Q: What does PET-MAD-S 1.6 (machine-learned potential) give for Rb2PdAgF6 in Fm-3m, No. 225?
A: The formation enthalpy is -2.15 eV per atom.

Q: What does SCAN give for TiNbC2 in P4/mmm, No. 123 (remark: doubtful: it includes the strain energy of another functional's geometry)?
A: The formation enthalpy is -0.87 eV per atom.

Task: estimate the optB86b-vdW result for TiWCP in P-6m2, No. 187.
Answer: formation enthalpy -0.68 eV per atom

Q: What does PET-OMat-S (machine-learned potential) give for Mg3CdN2I2 in Cmm2, No. 35?
A: The formation enthalpy is -0.53 eV per atom.

Task: estimate the r2SCAN+D3(BJ) result for Ga2PSb in R3m, No. 160 (remark: doubtful: it includes the strain energy of another functional's geometry).
Answer: formation enthalpy -0.27 eV per atom

Task: estimate the PBE result for NbW2Mo in C2/m, No. 12 (ordered C2/m structure with 44% unlike-atom pairs) (remark: doubtful: it includes the strain energy of another functional's geometry).
Answer: formation enthalpy -0.05 eV per atom

Task: estimate the PBEsol result for TlLi2CuO2 in I4mm.
Answer: formation enthalpy -1.21 eV per atom

Task: estimate the r2SCAN result for MgZn4O5 in R3m, No. 160 (remark: doubtful: it includes the strain energy of another functional's geometry).
Answer: formation enthalpy -1.90 eV per atom

Q: What does PBE+D3(BJ) give for LiAlTe2 in R3m, No. 160?
A: The formation enthalpy is -0.64 eV per atom.

Task: estimate the RPBE result for IrCu in Pm-3m, No. 221.
Answer: formation enthalpy 0.33 eV per atom

Task: estimate the PBE+U result for KSrCoO3 in Cmce, No. 64.
Answer: formation enthalpy -2.08 eV per atom

Task: estimate the PBEsol result for In3Sr in P63/mmc.
Answer: formation enthalpy -0.36 eV per atom

Q: What does PBEsol give for CSi2O6 in C222, No. 21?
A: The formation enthalpy is -2.15 eV per atom.

Q: What does LDA give for VWO5 in Amm2?
A: The formation enthalpy is -2.66 eV per atom.

Q: What does PET-MAD-S 1.6 (machine-learned potential) give for SnSbF in P-6m2, No. 187?
A: The formation enthalpy is -0.73 eV per atom.

Q: What does PBEsol give for Co2Pt5RuSi8 in Cm, No. 8?
A: The formation enthalpy is -0.73 eV per atom.

Task: estimate the PBE result for YSc2In3N6 in Cm (remark: doubtful: it includes the strain energy of another functional's geometry).
Answer: formation enthalpy -0.90 eV per atom

Task: estimate the RPBE result for L10 PdZn.
Answer: formation enthalpy -0.55 eV per atom

Task: estimate the PBE result for AgCaAlAs2 in Pmmm.
Answer: formation enthalpy -0.14 eV per atom

Task: estimate the LDA result for Ge4S2SeTe in Pm, No. 6 (remark: doubtful: it includes the strain energy of another functional's geometry).
Answer: formation enthalpy -0.21 eV per atom

Task: estimate the SCAN result for In3GaAs2Sb2 in Cm, No. 8 (remark: doubtful: it includes the strain energy of another functional's geometry).
Answer: formation enthalpy -0.23 eV per atom

Task: estimate the SCAN result for Ti2PdZn in P4/mmm, No. 123 (remark: doubtful: it includes the strain energy of another functional's geometry).
Answer: formation enthalpy -0.43 eV per atom

Task: estimate the LDA result for ScGe2SbSe5 in P3m1 (remark: doubtful: it includes the strain energy of another functional's geometry).
Answer: formation enthalpy -0.63 eV per atom

Q: What does TPSS give for wurtzite ZnS in P63mc (started as wurtzite) (remark: doubtful: it includes the strain energy of another functional's geometry)?
A: The formation enthalpy is -0.78 eV per atom.
When ZnS (β, F-43m) is measured, the formation enthalpy is -203 kJ/mol.

Task: estimate the PBE result for Zr4HfCN4 in R3m, No. 160 (remark: doubtful: it includes the strain energy of another functional's geometry).
Answer: formation enthalpy -1.66 eV per atom

Q: What does BLYP give for TaNbMo2 in C2/m, No. 12 (remark: doubtful: it includes the strain energy of another functional's geometry)?
A: The formation enthalpy is -0.04 eV per atom.

Q: What does rVV10 give for W7Ta in P-4m2, No. 115?
A: The formation enthalpy is 0.07 eV per atom.

Task: estimate the rev-vdW-DF2 result for Cu2Ge2Se3Te in Pm, No. 6.
Answer: formation enthalpy -0.11 eV per atom

Task: estimate the r2SCAN result for In4GaP3Sb2 in R3m, No. 160 (remark: doubtful: it includes the strain energy of another functional's geometry).
Answer: formation enthalpy -0.23 eV per atom

Q: What does PET-OMat-S (machine-learned potential) give for rocksalt ScSe?
A: The formation enthalpy is -1.58 eV per atom.

Q: What does PBE give for Ba3Ru2SnO9 in Cmmm, No. 65?
A: The formation enthalpy is -1.87 eV per atom.

Q: What does r2SCAN give for Zn2SbBr in R-3m, No. 166?
A: The formation enthalpy is -0.21 eV per atom.